formula & case & method & remark & net growth per cycle of iridium at a deposition temperature of 100 °C [atoms/nm²] \\
\hline
thermal-mode ALD Ir on Ir(100) (precursor: Ir(2,4-pentanedionate)(CO)$_2$, co-reactant: Si$_2$H$_6$) & doses: 10 Pa for 2 s then 100 Pa for 10 s, with 5 s purges, acac: acetylacetonate & a mean-field microkinetic model on RPBE//rev-vdW-DF2 (worse than guessing on published processes) & this model missed its lab check; the model has no sink for the precursor's carbon, so any that stays limits growth; no growth of Ir, with solid SiO2 favoured; that may be false, as this functional puts deposition too far uphill & 0.00 \\